Computed values

Q: What does r2SCAN meta-GGA give for ZrAg2Sn in Fm-3m?
A: The atomic volume is 20 Å3/atom.

Task: estimate the r2SCAN meta-GGA result for a (010) slab of Ti3Nb in Amm2 (film 4.7 angstroms in thickness).
Answer: mean nearest-neighbor separation 2.707 angstrom, slab thickness d between the centres of the outermost atoms 2.952 angstrom and minimum atomic pair distance r_min 2.681 angstrom

Q: What does HSE06 hybrid DFT give for a (100) slab of Ru2Co3 in C2/m (film 10.9 angstroms in thickness)?
A: The workfunction is 4.4 eV.

Q: What does r2SCAN meta-GGA give for a neutral P-on-Zn antisite (site 1 of 2) in Zn2SiGeP4 in I-4 (40-atom cell, from the pure elements)?
A: The energy of formation is 3.9 eV.

Task: estimate the HSE06 hybrid DFT result for a zinc substitutional on gallium (next to 1 Au and 2 Ga) in Sc3Au2Ga4 in C2/m (on 1 of 16 sublattice sites).
Answer: energy of substitution 0.2 eV

Q: What does PET-OMAD-S (machine-learned potential) give for a (110) slab of tetragonal silver gallium disulfide (film 12.0 angstroms in thickness)?
A: The E_surf is 0.4 J m⁻².

Q: What does HSE06 hybrid DFT give for Y4Cd2MgZnAs4O4 in I-42m?
A: The atomic volume is 18 Å3/atom.

Q: What does MACE-MPA-0 (machine-learned potential) give for a neutral cadmium-site vacancy (site 2 of 4) in Cd4ZnS3Se2 in Cm (30-site supercell, all Δμ = 0 relative to the elemental phases)?
A: The energy of formation is 2.3 eV.

Task: estimate the r2SCAN meta-GGA result for a (11-20) surface slab of Sr2BiI (film thickness ~10 Å, plane indexed on the ordered lattice, P replacing the outermost Bi atoms).
Answer: IP 3.4 eV

Task: estimate the r2SCAN meta-GGA result for a zinc substitutional on gold in A15 V3Au (on 1 of 8 sublattice sites).
Answer: unit-cell edge length a 4.827 angstrom, average distance from the impurity site to the 12 nearest atoms 2.631 angstrom and volumetric strain based on volume per atom -0.833 %

Q: What does r2SCAN meta-GGA give for an antimony substitutional on indium in indium(II) telluride (InTe) in Fm-3m (doped with 3.7% antimony)?
A: The unit-cell edge length a is 6.245 angstrom.

Task: estimate the r2SCAN meta-GGA result for CsTlCl2 in R3m.
Answer: compression modulus 18 GPa